Computed values

Q: What does a learned potential, harmonic, on a structure that the potential relaxed and DFT didn't give for Hf26B (Im-3m)?
A: The minimum optical mode frequency at Γ from a machine-learning force field (MLFF, imaginary modes negative) is -90 1/cm, the ML-potential frequency of the top Gamma-point phonon excluding the LO shift is 323 1/cm, the lowest phonon frequency at cell-doubling wavevectors from a machine-learning potential (negative if imaginary) is -80 1/cm, the wavenumber of the largest imaginary mode from a machine-learned force field (written as negative, 0 if absent) is -90 1/cm and the upper limit of the phonon spectrum predicted by an ML potential is 324 1/cm.